First-principles data

crystal	space group	system	theory	remark	result
rhombohedral AuSbO$_{2}$	R-3m	-	DFT-PBEsol	without LO-TO splitting	top zone-centre optical mode 588 cm-1
monoclinic ReV$_{2}$S$_{6}$	Cm	-1.5% uniaxial strain along [010]	HSE06+D3(BJ)	-	N(E) within ~0.2 eV of E$_{F}$ 0.320 states/eV per atom
monoclinic RuO$_{4}$	C2/c	-2% biaxial strain in the (001) plane	TM	-	computed direct gap E$_{g}$,dir 2.791 eV
orthorhombic RhTa$_{5}$	Cmmm	-	DFT (LDA)	doubtful: it includes the strain energy of another functional's geometry	enthalpy of formation -0.2 eV atom⁻¹
trigonal In$_{2}$B$_{4}$PSb$_{5}$	P3m1	-	DFT (LDA)	-	N(E) within ~0.4 eV of E$_{F}$ 0.311 states/eV per atom
trigonal GaIn$_{5}$P$_{6}$	P3m1	-	PET-OMat-S (machine-learned potential)	without LO-TO splitting	top zone-centre optical mode 341 cm-1
hexagonal Fe$_{2}$SrO$_{6}$	P6$_{3}$/mcm	on the lattice of SrRu2O6	PBEsol+U	-	largest single-site spin moment (m$_{max}$) 3.102 Bohr magnetons
rhombohedral In$_{3}$SrBa$_{2}$Ge$_{3}$H$_{3}$	R3	-	DFT-r2SCAN	-	computed direct gap E$_{g}$,dir 0.678 eV
trigonal SnV$_{6}$Ta$_{4}$Si	P-3m1	-	DFT-r2SCAN	-	N(E) within ~0.4 eV of E$_{F}$ 1.025 states/eV per atom
bcc Nb	-	+1.6% biaxial strain in the (110) plane, other dimensions held	DFT-HSE06	-	N(E) within ~0.2 eV of E$_{F}$ 1.288 states/eV per atom; mean carrier speed at the Fermi energy 6.488 10⁵ m/s; strain energy per atom 9.978 meV/atom; average in-plane stress (tensile positive) 5.846 GPa
tetragonal RuIrScB$_{2}$	I-4m2	-	MACE-MPA-0 (machine-learned potential)	-	minimum optical phonon frequency ω$_{min}$ at the Γ point (imaginary modes negative) 129.0 cm-1
orthorhombic Al$_{3}$In$_{2}$PAs$_{4}$	Imm2	+2% biaxial strain in the (001) plane	evGW@r2SCAN	-	computed direct gap E$_{g}$,dir 1.886 eV
high tridymite (SiO$_{2}$)	-	+2.25% shear strain between [11-20] and [0001]	DFT-HSE06	-	average distance from each atom to its closest neighbor 1.600 Å; minimum first-shell coordination distance d$_{min}$ of O 1.598 Å; first-shell O bond distance (max.) 1.605 Å
Rh4NiCu	P3m1	-	TM	-	enthalpy of formation 0.1 eV atom⁻¹
tetragonal AuRhFe	P4/nmm	-	LDA (VWN)	-	net magnetization 0.9 μB per atom
monoclinic C$_{12}$H$_{28}$NiP$_{2}$Se$_{4}$	P2$_{1}$/c	at 6 GPa	DFT-r2SCAN	doubtful	m$_{e}$* 2.12 m_e